DFT results

Calculations on the vanadium tin telluride VSn4Te10 [P-3m1, no. 164] (uniaxial [11-20] strain of -3%, laterally clamped) with r2SCAN+D3(BJ) (remark: doubtful: it relaxed to a cell whose proportions differ from the given one's by over 8%) yield an average DOS within approximately ±0.4 eV of the Fermi level of 0.459 states/eV per atom, a spin polarization P close to the Fermi level of 20.75 %, a highest spin magnetic moment among all atomic sites of 1.964 μB, a strain-induced change in total energy of 3.266 meV per atom and an applied uniaxial stress (σ > 0 for tension) of -1.990 GPa.

With EAM (force field), we obtain for the Ta-Al-W compound Ta4AlW5 [P4/mmm, no. 123] (ε_biax = -1.2% in the (100) plane) a strain-induced change in total energy of 4.702 meV per atom and an average in-plane stress (tensile positive) of -3.740 GPa.

With DFT-r2SCAN, we obtain for the Nb-Co-Al compound Nb2Co3Al [P4/mmm, no. 123] (+4.5% equibiaxial strain in (110), other strain components zero) a mean nearest-neighbour (NN) spacing of 2.601 Å, a shortest Al–neighbor distance in the first coordination shell of 2.496 Å and a longest center-to-vertex distance in the Al coordination polyhedron of 2.566 Å.

With DFT (LDA), we obtain for Pb2CoSbO6 [Fm-3m, no. 225] (remark: doubtful: the cells may be in different spin or electronic states, so their differences needn't come from the stated change) a magnetic moment of 0.38 Bohr magnetons per atom.

With DFT-r2SCAN, we obtain for AuCu2Li [I-4m2] (+0.8% biaxial strain in the (110) plane) a lattice parameter along the a axis of 3.755 Å, a length of lattice vector c of 7.531 Å, a ρ of 10.35 g/cc, a mean nearest-neighbour (NN) spacing of 2.637 Å, a shortest Au–neighbor distance in the first coordination shell of 2.637 Å and a longest center-to-vertex distance in the Au coordination polyhedron of 2.674 Å.

Calculations on Pb4Sn2S3Se3 [Cm, no. 8] (-1.5% equibiaxial strain in (100), other strain components zero) with r2SCANh+SOC yield a calculated band gap E_g of 0.39 eV.

Calculations on LiHfPd2 [Fm-3m] with BLYP yield an average volume per atom of 17.1 Å3/atom.

Calculations on the Ta-Pt compound TaPt3 [I4/mmm, no. 139] with DFT-PBEsol yield a ρ of 20.64 g/cc, a mean nearest-neighbour (NN) spacing of 2.745 Å, a lattice parameter along the a axis of 3.907 Å, a length of lattice vector c of 16.16 Å and a mean Pt-site bond distance (CN = 12) of 2.795 Å.